Computed values

r²SCAN gives Ag2CuIn in Pmm2 an enthalpy of formation of 0.1 eV/atom.
rev-vdW-DF2 gives Sn4SSe3 in Pm a V/N of 27 Å3/atom.
PW91 gives Os (osmium) in P6$_3$/mmc, No. 194 a DOS within ~0.4 eV of E$_F$ of 0.626 states/eV per atom.
MACE-MPA-0 (machine-learned potential) predicts that Nb$_2$Ta$_2$AsP$_3$ in Pm, No. 6 (2 + 2 superlattice) has a Voigt–Reuss–Hill shear modulus of 116.1 GPa, a VRH-averaged elastic modulus E of 294.1 GPa, an isotropic Poisson ratio (VRH) of 0.266, a longitudinal wave velocity of the polycrystalline aggregate of 6.262 km s⁻¹, an isotropic aggregate V$_S$ of 3.534 km s⁻¹ and a Debye temperature from elastic constants of 464.7 K.